- Fd-3m LaRu2(100) on I4/mmm BaO2(001): r²SCAN+rVV10 (remark: this method failed a lab check: work of separation) work of interfacial separation 5.04 J m⁻²
- Rh(111) on Ga2O3(0001) (corundum structure): r²SCAN+rVV10 (remark: this method failed a lab check: a work of adhesion's change between two substrates) work of separation (WoS) 1.57 J m⁻², metal–substrate work of adhesion Wa (not exceeding 2σ_metal) 1.57 J m⁻², Young's contact angle 114 degrees
- P63/mmc Ti2InN(0001) on P-6m2 WN(0001): r²SCAN+rVV10 work of interfacial separation 6.41 J m⁻², smallest cross-interface atomic separation 2.55 Å, work function difference (Ti2InN minus WN) -0.471 eV
- tetragonal NdOBr(001)/trigonal TiS2(0001) interface: r²SCAN+rVV10 work of interfacial separation 0.235 J m⁻², smallest cross-interface atomic separation 3.54 Å, interfacial dipole shift -0.142 eV
- cubic PrH2(111)/rhombohedral Bi2Te3(0001) interface: r²SCAN+rVV10 (remark: this method failed a lab check: work of separation) work of interfacial separation 0.787 J m⁻²
- Fm-3m Pt(100) on Fm-3m Au(100), fit 3: r²SCAN+rVV10 work of interfacial separation 3.40 J m⁻², smallest cross-interface atomic separation 2.66 Å, work function difference (Pt minus Au) 0.714 eV
- cubic Na(100)/cubic CoGa(110) interface: r²SCAN+rVV10 work of interfacial separation 1.29 J m⁻², smallest cross-interface atomic separation 2.66 Å, work function difference (Na minus CoGa) -2.37 eV
- cubic YbHg(100)/cubic TaN(100) interface: r²SCAN+rVV10 work of interfacial separation 2.08 J m⁻², smallest cross-interface atomic separation 2.34 Å, work function difference (YbHg minus TaN) 0.102 eV
- I4/mmm TiAl3(112) on Cmcm YSi(001): r²SCAN+rVV10 work of interfacial separation 1.90 J m⁻², smallest cross-interface atomic separation 2.56 Å, work function difference (TiAl3 minus YSi) 1.02 eV
- F-43m ZnS(110) on F-43m ScNiBi(110): r²SCAN+rVV10 work of interfacial separation 1.03 J m⁻², smallest cross-interface atomic separation 2.28 Å, interfacial dipole shift 0.539 eV
- cubic Rb2S(111)/hexagonal MoTe2(0001) interface, fit 2: r²SCAN+rVV10 work of interfacial separation 0.219 J m⁻², smallest cross-interface atomic separation 3.63 Å, interfacial dipole shift -1.42 eV
- tetragonal Si3Ge(110) [diamond structure (100)]/tetragonal BaTe2(101) interface: r²SCAN+rVV10 work of interfacial separation 1.33 J m⁻², smallest cross-interface atomic separation 2.51 Å, interfacial dipole shift 0.838 eV